{"compound": "Pt₂Ca", "space_group": "P6₃/mmc", "system": "r2SCAN-optimized geometry", "method": "HSE06 + Boltzmann transport with a constant mean free path", "remark": "the same calculation in r2SCAN missed its lab check; a component's sign depends on the scattering that is assumed", "ordinary Hall effect (OHE) coefficient in a weak a-axis magnetic field at 295 K (negative for electrons) [×10⁻¹⁰ m³/C]": -8.17, "weak-field ordinary Hall constant at 295 K for a c-axis field (positive if hole-like) [×10⁻¹⁰ m³/C]": -0.169, "low-field ordinary Hall constant at 295 K, averaged over field directions (positive if hole-like) [×10⁻¹⁰ m³/C]": -5.50}
{"compound": "Pd₂Ta", "space_group": "Immm", "system": "r2SCAN-optimized geometry with lattice parameters a < b < c", "method": "LAK + Boltzmann transport with a constant relaxation time", "remark": "the same calculation in r2SCAN missed its lab check on Hall coefficients for a constant mean free path; the mean Hall coefficient's sign depends on the scattering that is assumed; so anisotropic that a polycrystal's value can lie far from the mean", "ordinary Hall effect (OHE) coefficient in a weak a-axis magnetic field at 295 K (negative for electrons) [×10⁻¹⁰ m³/C]": 0.383, "ordinary low-field Hall coefficient R_H for B ∥ b at 295 K (negative for electrons) [×10⁻¹⁰ m³/C]": -1.16, "weak-field ordinary Hall constant at 295 K for a c-axis field (positive if hole-like) [×10⁻¹⁰ m³/C]": 0.721, "low-field ordinary Hall constant at 295 K, averaged over field directions (positive if hole-like) [×10⁻¹⁰ m³/C]": -0.019}
{"compound": "fluorite-type lutetium dihydride", "system": "r2SCAN-optimized geometry", "method": "r2SCAN with spin–orbit coupling + Boltzmann transport with a constant relaxation time", "remark": "the same calculation in r2SCAN missed its lab check on Hall coefficients for a constant mean free path", "low-field Hall coefficient R_0 at T = 295 K [×10⁻¹⁰ m³/C]": 0.024}
{"compound": "low-temperature Ir₂LaSi₂", "system": "r2SCAN-optimized geometry", "method": "r2SCAN with spin–orbit coupling + Boltzmann transport with a constant relaxation time", "remark": "the same calculation in r2SCAN missed its lab check on Hall coefficients for a constant mean free path; so anisotropic that a polycrystal's value can lie far from the mean", "ordinary Hall effect (OHE) coefficient in a weak a-axis magnetic field at 295 K (negative for electrons) [×10⁻¹⁰ m³/C]": 4.63, "weak-field ordinary Hall constant at 295 K for a c-axis field (positive if hole-like) [×10⁻¹⁰ m³/C]": 3.36, "low-field ordinary Hall constant at 295 K, averaged over field directions (positive if hole-like) [×10⁻¹⁰ m³/C]": 4.21}
{"compound": "Cu₄Lu₃Ge₄", "space_group": "Immm", "system": "r2SCAN-optimized geometry with lattice parameters a < b < c", "method": "r2SCAN + Boltzmann transport with a constant relaxation time", "remark": "this method missed its lab check on Hall coefficients for a constant mean free path; a component's sign depends on the scattering that is assumed; so anisotropic that a polycrystal's value can lie far from the mean", "ordinary Hall effect (OHE) coefficient in a weak a-axis magnetic field at 295 K (negative for electrons) [×10⁻¹⁰ m³/C]": 5.48, "ordinary low-field Hall coefficient R_H for B ∥ b at 295 K (negative for electrons) [×10⁻¹⁰ m³/C]": -0.224, "weak-field ordinary Hall constant at 295 K for a c-axis field (positive if hole-like) [×10⁻¹⁰ m³/C]": 9.34, "low-field ordinary Hall constant at 295 K, averaged over field directions (positive if hole-like) [×10⁻¹⁰ m³/C]": 4.87}
{"compound": "PtYP", "space_group": "P6̄m2", "method": "PBEsol + Boltzmann transport with electron-phonon scattering", "remark": "the same calculation in r2SCAN missed its lab check on Hall coefficients for a constant mean free path", "ordinary Hall effect (OHE) coefficient in a weak a-axis magnetic field at 295 K (negative for electrons) [×10⁻¹⁰ m³/C]": -0.936, "weak-field ordinary Hall constant at 295 K for a c-axis field (positive if hole-like) [×10⁻¹⁰ m³/C]": 13.5, "low-field ordinary Hall constant at 295 K, averaged over field directions (positive if hole-like) [×10⁻¹⁰ m³/C]": 3.89, "μ_Hall (295 K, e-ph scattering only, from direction-averaged quantities) [cm2/V·s]": 13}
{"compound": "YGe3", "space_group": "Cmcm", "system": "r2SCAN structure, axes c < a < b", "method": "r2SCAN with spin–orbit coupling + Boltzmann transport with a constant mean free path", "remark": "the same calculation in r2SCAN missed its lab check; so anisotropic that a polycrystal's value can lie far from the mean", "ordinary Hall effect (OHE) coefficient in a weak a-axis magnetic field at 295 K (negative for electrons) [×10⁻¹⁰ m³/C]": -2.63, "ordinary low-field Hall coefficient R_H for B ∥ b at 295 K (negative for electrons) [×10⁻¹⁰ m³/C]": 3.20, "weak-field ordinary Hall constant at 295 K for a c-axis field (positive if hole-like) [×10⁻¹⁰ m³/C]": 0.483, "low-field ordinary Hall constant at 295 K, averaged over field directions (positive if hole-like) [×10⁻¹⁰ m³/C]": 0.353}
{"compound": "Pt₂ScSi", "space_group": "Cmcm", "system": "r2SCAN-optimized geometry with lattice parameters a < c < b", "method": "r2SCAN + Boltzmann transport with a constant mean free path", "remark": "this method missed its lab check; a component's sign depends on the scattering that is assumed; the bands' parts of the mean Hall coefficient nearly cancel, so unequal scattering could change even its sign; so anisotropic that a polycrystal's value can lie far from the mean", "ordinary Hall effect (OHE) coefficient in a weak a-axis magnetic field at 295 K (negative for electrons) [×10⁻¹⁰ m³/C]": -4.92, "ordinary low-field Hall coefficient R_H for B ∥ b at 295 K (negative for electrons) [×10⁻¹⁰ m³/C]": 2.73, "weak-field ordinary Hall constant at 295 K for a c-axis field (positive if hole-like) [×10⁻¹⁰ m³/C]": 3.10, "low-field ordinary Hall constant at 295 K, averaged over field directions (positive if hole-like) [×10⁻¹⁰ m³/C]": 0.303}
{"compound": "ZrNbP", "space_group": "Pnma", "system": "r2SCAN structure, axes b < a < c", "method": "HSE06 + Boltzmann transport with a constant relaxation time", "remark": "the same calculation in r2SCAN missed its lab check on Hall coefficients for a constant mean free path", "ordinary Hall effect (OHE) coefficient in a weak a-axis magnetic field at 295 K (negative for electrons) [×10⁻¹⁰ m³/C]": -3.71, "ordinary low-field Hall coefficient R_H for B ∥ b at 295 K (negative for electrons) [×10⁻¹⁰ m³/C]": -7.07, "weak-field ordinary Hall constant at 295 K for a c-axis field (positive if hole-like) [×10⁻¹⁰ m³/C]": -7.80, "low-field ordinary Hall constant at 295 K, averaged over field directions (positive if hole-like) [×10⁻¹⁰ m³/C]": -6.19}
{"compound": "HfCoP", "space_group": "Pnma", "system": "r2SCAN structure, axes b < a < c", "method": "r2SCAN + Boltzmann transport with a constant mean free path", "remark": "this method missed its lab check; its Fermi surface is small, so slight doping could change this greatly; the bands' parts of the mean Hall coefficient nearly cancel, so unequal scattering could change even its sign", "ordinary Hall effect (OHE) coefficient in a weak a-axis magnetic field at 295 K (negative for electrons) [×10⁻¹⁰ m³/C]": -198, "ordinary low-field Hall coefficient R_H for B ∥ b at 295 K (negative for electrons) [×10⁻¹⁰ m³/C]": 26.8, "weak-field ordinary Hall constant at 295 K for a c-axis field (positive if hole-like) [×10⁻¹⁰ m³/C]": 130, "low-field ordinary Hall constant at 295 K, averaged over field directions (positive if hole-like) [×10⁻¹⁰ m³/C]": -13.6}
{"compound": "GaPtHf", "space_group": "P6̄2c", "system": "r2SCAN-optimized geometry", "method": "HSE06 + Boltzmann transport with a constant mean free path", "remark": "the same calculation in r2SCAN missed its lab check; a component's sign depends on the scattering that is assumed; so anisotropic that a polycrystal's value can lie far from the mean", "ordinary Hall effect (OHE) coefficient in a weak a-axis magnetic field at 295 K (negative for electrons) [×10⁻¹⁰ m³/C]": -2.78, "weak-field ordinary Hall constant at 295 K for a c-axis field (positive if hole-like) [×10⁻¹⁰ m³/C]": -31.6, "low-field ordinary Hall constant at 295 K, averaged over field directions (positive if hole-like) [×10⁻¹⁰ m³/C]": -12.4}
{"compound": "Zn₂Sr", "space_group": "Imma", "system": "r2SCAN-optimized geometry with lattice parameters a < c < b", "method": "HSE06 + Boltzmann transport with a constant relaxation time", "remark": "the same calculation in r2SCAN missed its lab check on Hall coefficients for a constant mean free path; a component's sign depends on the scattering that is assumed", "ordinary Hall effect (OHE) coefficient in a weak a-axis magnetic field at 295 K (negative for electrons) [×10⁻¹⁰ m³/C]": -3.22, "ordinary low-field Hall coefficient R_H for B ∥ b at 295 K (negative for electrons) [×10⁻¹⁰ m³/C]": 4.32, "weak-field ordinary Hall constant at 295 K for a c-axis field (positive if hole-like) [×10⁻¹⁰ m³/C]": 4.12, "low-field ordinary Hall constant at 295 K, averaged over field directions (positive if hole-like) [×10⁻¹⁰ m³/C]": 1.74}
{"compound": "La₆Ge₃I₅", "space_group": "C2/m", "system": "r2SCAN-relaxed structure, b < c < a", "method": "PBEsol + Boltzmann transport with a constant mean free path", "remark": "the same calculation in r2SCAN missed its lab check; without dispersion, so weakly bound layers or chains may lie too far apart; so anisotropic that a polycrystal's value can lie far from the mean", "low-field ordinary Hall constant at 295 K, averaged over field directions (positive if hole-like) [×10⁻¹⁰ m³/C]": -28.2}
{"compound": "LaI", "space_group": "P63/mmc", "method": "RPBE + Boltzmann transport with electron-phonon scattering", "remark": "the same calculation in r2SCAN missed its lab check on Hall coefficients for a constant mean free path; the structure isn't fully relaxed; without dispersion, so weakly bound layers or chains may lie too far apart; so anisotropic that a polycrystal's value can lie far from the mean", "ordinary Hall effect (OHE) coefficient in a weak a-axis magnetic field at 295 K (negative for electrons) [×10⁻¹⁰ m³/C]": -13.1, "weak-field ordinary Hall constant at 295 K for a c-axis field (positive if hole-like) [×10⁻¹⁰ m³/C]": -15.4, "low-field ordinary Hall constant at 295 K, averaged over field directions (positive if hole-like) [×10⁻¹⁰ m³/C]": -13.8, "μ_Hall (295 K, e-ph scattering only, from direction-averaged quantities) [cm2/V·s]": 35}
{"compound": "Ni3Bi2Se2", "space_group": "C2/m", "system": "r2SCAN structure, axes c < b < a", "method": "r2SCAN with spin–orbit coupling + Boltzmann transport with a constant relaxation time", "remark": "the same calculation in r2SCAN missed its lab check on Hall coefficients for a constant mean free path", "low-field ordinary Hall constant at 295 K, averaged over field directions (positive if hole-like) [×10⁻¹⁰ m³/C]": -0.317}
{"compound": "Ni₂SrGe₂", "space_group": "I4/mmm", "system": "r2SCAN-optimized geometry", "method": "HSE06 + Boltzmann transport with a constant relaxation time", "remark": "the same calculation in r2SCAN missed its lab check on Hall coefficients for a constant mean free path", "ordinary Hall effect (OHE) coefficient in a weak a-axis magnetic field at 295 K (negative for electrons) [×10⁻¹⁰ m³/C]": 1.77, "weak-field ordinary Hall constant at 295 K for a c-axis field (positive if hole-like) [×10⁻¹⁰ m³/C]": 0.336, "low-field ordinary Hall constant at 295 K, averaged over field directions (positive if hole-like) [×10⁻¹⁰ m³/C]": 1.29}
{"compound": "molybdenum", "space_group": "Im3̄m", "system": "r2SCAN-optimized geometry", "method": "HSE06 + Boltzmann transport with a constant relaxation time", "remark": "the same calculation in r2SCAN missed its lab check on Hall coefficients for a constant mean free path; the mean Hall coefficient's sign depends on the scattering that is assumed", "low-field Hall coefficient R_0 at T = 295 K [×10⁻¹⁰ m³/C]": 0.754}
{"compound": "PbHgCa", "space_group": "P6₃/mmc", "system": "r2SCAN-optimized geometry", "method": "r2SCAN with spin–orbit coupling + Boltzmann transport with a constant mean free path", "remark": "the same calculation in r2SCAN missed its lab check", "ordinary Hall effect (OHE) coefficient in a weak a-axis magnetic field at 295 K (negative for electrons) [×10⁻¹⁰ m³/C]": -1.07, "weak-field ordinary Hall constant at 295 K for a c-axis field (positive if hole-like) [×10⁻¹⁰ m³/C]": -11.1, "low-field ordinary Hall constant at 295 K, averaged over field directions (positive if hole-like) [×10⁻¹⁰ m³/C]": -4.42}
{"compound": "Pd₅Ba₂Ge₄", "space_group": "Cmce", "system": "r2SCAN cell and atomic positions, with b > a > c", "method": "r2SCAN with spin–orbit coupling + Boltzmann transport with a constant relaxation time", "remark": "the same calculation in r2SCAN missed its lab check on Hall coefficients for a constant mean free path; so anisotropic that a polycrystal's value can lie far from the mean", "ordinary Hall effect (OHE) coefficient in a weak a-axis magnetic field at 295 K (negative for electrons) [×10⁻¹⁰ m³/C]": -3.48, "ordinary low-field Hall coefficient R_H for B ∥ b at 295 K (negative for electrons) [×10⁻¹⁰ m³/C]": 8.77, "weak-field ordinary Hall constant at 295 K for a c-axis field (positive if hole-like) [×10⁻¹⁰ m³/C]": 10.6, "low-field ordinary Hall constant at 295 K, averaged over field directions (positive if hole-like) [×10⁻¹⁰ m³/C]": 5.31}
{"compound": "AlAu₂Zr₃", "space_group": "Fd3̄m", "system": "r2SCAN-optimized geometry", "method": "PBEsol + Boltzmann transport with a constant relaxation time", "remark": "the same calculation in r2SCAN missed its lab check on Hall coefficients for a constant mean free path", "low-field Hall coefficient R_0 at T = 295 K [×10⁻¹⁰ m³/C]": 12.7}
{"compound": "TlAuLi₂", "space_group": "F4̄3m", "system": "r2SCAN-optimized geometry", "method": "r2SCAN + Boltzmann transport with a constant relaxation time", "remark": "this method missed its lab check on Hall coefficients for a constant mean free path; the lattice has imaginary phonons at 295 K in one or more functionals", "low-field Hall coefficient R_0 at T = 295 K [×10⁻¹⁰ m³/C]": 1.28}
{"compound": "Zr5Rh2In4", "space_group": "Pbam", "system": "r2SCAN structure, axes c < a < b", "method": "LAK + Boltzmann transport with a constant relaxation time", "remark": "the same calculation in r2SCAN missed its lab check on Hall coefficients for a constant mean free path; so anisotropic that a polycrystal's value can lie far from the mean", "ordinary Hall effect (OHE) coefficient in a weak a-axis magnetic field at 295 K (negative for electrons) [×10⁻¹⁰ m³/C]": -7.36, "ordinary low-field Hall coefficient R_H for B ∥ b at 295 K (negative for electrons) [×10⁻¹⁰ m³/C]": -3.27, "weak-field ordinary Hall constant at 295 K for a c-axis field (positive if hole-like) [×10⁻¹⁰ m³/C]": -3.28, "low-field ordinary Hall constant at 295 K, averaged over field directions (positive if hole-like) [×10⁻¹⁰ m³/C]": -4.64}
{"compound": "cubic Laves phase LuAl₂", "space_group": "Fd3̄m", "system": "r2SCAN-optimized geometry", "method": "PBEsol + Boltzmann transport with a constant relaxation time", "remark": "the same calculation in r2SCAN missed its lab check on Hall coefficients for a constant mean free path", "low-field Hall coefficient R_0 at T = 295 K [×10⁻¹⁰ m³/C]": 3.53}
{"compound": "Zn₂Ba", "space_group": "C2/c", "system": "r2SCAN-relaxed structure, c < b < a", "method": "r2SCAN with spin–orbit coupling + Boltzmann transport with a constant relaxation time", "remark": "the same calculation in r2SCAN missed its lab check on Hall coefficients for a constant mean free path; in the main functional it relaxed into a higher symmetry; the mean Hall coefficient's sign depends on the scattering that is assumed", "low-field ordinary Hall constant at 295 K, averaged over field directions (positive if hole-like) [×10⁻¹⁰ m³/C]": 1.34}
{"compound": "fcc cesium", "system": "r2SCAN-optimized geometry", "method": "LAK + Boltzmann transport with a constant relaxation time", "remark": "the same calculation in r2SCAN missed its lab check on Hall coefficients for a constant mean free path", "low-field Hall coefficient R_0 at T = 295 K [×10⁻¹⁰ m³/C]": -7.38}
{"compound": "D023 zirconium trialuminide", "system": "r2SCAN-optimized geometry", "method": "HSE06 + Boltzmann transport with a constant mean free path", "remark": "the same calculation in r2SCAN missed its lab check; a component's sign depends on the scattering that is assumed", "ordinary Hall effect (OHE) coefficient in a weak a-axis magnetic field at 295 K (negative for electrons) [×10⁻¹⁰ m³/C]": -1.98, "weak-field ordinary Hall constant at 295 K for a c-axis field (positive if hole-like) [×10⁻¹⁰ m³/C]": 1.29, "low-field ordinary Hall constant at 295 K, averaged over field directions (positive if hole-like) [×10⁻¹⁰ m³/C]": -0.889}
{"compound": "Li2PdAl", "space_group": "F-43m", "system": "r2SCAN structure", "method": "r2SCAN + Boltzmann transport with a constant relaxation time", "remark": "this method missed its lab check on Hall coefficients for a constant mean free path; the mean Hall coefficient's sign depends on the scattering that is assumed", "low-field Hall coefficient R_0 at T = 295 K [×10⁻¹⁰ m³/C]": 0.482}
{"compound": "Sn₃Zr₅N", "space_group": "P6₃/mcm", "system": "r2SCAN-optimized geometry", "method": "r2SCAN with spin–orbit coupling + Boltzmann transport with a constant relaxation time", "remark": "the same calculation in r2SCAN missed its lab check on Hall coefficients for a constant mean free path", "ordinary Hall effect (OHE) coefficient in a weak a-axis magnetic field at 295 K (negative for electrons) [×10⁻¹⁰ m³/C]": 0.150, "weak-field ordinary Hall constant at 295 K for a c-axis field (positive if hole-like) [×10⁻¹⁰ m³/C]": 7.90, "low-field ordinary Hall constant at 295 K, averaged over field directions (positive if hole-like) [×10⁻¹⁰ m³/C]": 2.73}
{"compound": "Zr6CoAs2", "space_group": "P-62m", "system": "r2SCAN structure", "method": "HSE06 + Boltzmann transport with a constant relaxation time", "remark": "the same calculation in r2SCAN missed its lab check on Hall coefficients for a constant mean free path; so anisotropic that a polycrystal's value can lie far from the mean", "ordinary Hall effect (OHE) coefficient in a weak a-axis magnetic field at 295 K (negative for electrons) [×10⁻¹⁰ m³/C]": -1.99, "weak-field ordinary Hall constant at 295 K for a c-axis field (positive if hole-like) [×10⁻¹⁰ m³/C]": 10.6, "low-field ordinary Hall constant at 295 K, averaged over field directions (positive if hole-like) [×10⁻¹⁰ m³/C]": 2.20}
{"compound": "CaRhSn2", "space_group": "Cmcm", "system": "r2SCAN structure, axes a < c < b", "method": "LAK + Boltzmann transport with a constant relaxation time", "remark": "the same calculation in r2SCAN missed its lab check on Hall coefficients for a constant mean free path; a component's sign depends on the scattering that is assumed", "ordinary Hall effect (OHE) coefficient in a weak a-axis magnetic field at 295 K (negative for electrons) [×10⁻¹⁰ m³/C]": 2.70, "ordinary low-field Hall coefficient R_H for B ∥ b at 295 K (negative for electrons) [×10⁻¹⁰ m³/C]": 5.54, "weak-field ordinary Hall constant at 295 K for a c-axis field (positive if hole-like) [×10⁻¹⁰ m³/C]": 3.62, "low-field ordinary Hall constant at 295 K, averaged over field directions (positive if hole-like) [×10⁻¹⁰ m³/C]": 3.95}
{"compound": "PbCuLa", "space_group": "P6₃/mmc", "system": "r2SCAN-optimized geometry", "method": "r2SCAN + Boltzmann transport with a constant mean free path", "remark": "this method missed its lab check; the mean Hall coefficient's sign depends on the scattering that is assumed; the bands' parts of the mean Hall coefficient nearly cancel, so unequal scattering could change even its sign; so anisotropic that a polycrystal's value can lie far from the mean", "ordinary Hall effect (OHE) coefficient in a weak a-axis magnetic field at 295 K (negative for electrons) [×10⁻¹⁰ m³/C]": -7.42, "weak-field ordinary Hall constant at 295 K for a c-axis field (positive if hole-like) [×10⁻¹⁰ m³/C]": -0.863, "low-field ordinary Hall constant at 295 K, averaged over field directions (positive if hole-like) [×10⁻¹⁰ m³/C]": -5.24}
{"compound": "Sn₂Hg₂Sr", "space_group": "C2/m", "system": "r2SCAN-relaxed structure, b < c < a", "method": "HSE06 + Boltzmann transport with a constant relaxation time", "remark": "the same calculation in r2SCAN missed its lab check on Hall coefficients for a constant mean free path; a component's sign depends on the scattering that is assumed", "low-field ordinary Hall constant at 295 K, averaged over field directions (positive if hole-like) [×10⁻¹⁰ m³/C]": -0.924}